(100)-oriented orthorhombic HfO2 on amorphous SiO2, Hf atom (bonded to 1 H at 1.95 Å and 7 O at 2.02 to 2.35 Å; bonded to the added H; 1.0 Å into the orthorhombic HfO2 from the interface) at interstitial H (charge -1; 1.1 Å into the orthorhombic HfO2 from the interface) in a stack; PBEsol ΔSCF on HSE06 geometries (remark: atoms' shifts narrowly missed their lab check; one small model of the interface; the frozen core made Hf's shifts 21% too large in test molecules); core-level Hf 4f binding-energy shift (relative to the same atom without the defect): -0.64 eV; initial-state part of the Hf 4f shift (relative to the same atom without the defect): -0.52 eV; final-state (screening) part of the Hf 4f shift (relative to the same atom without the defect): -0.12 eV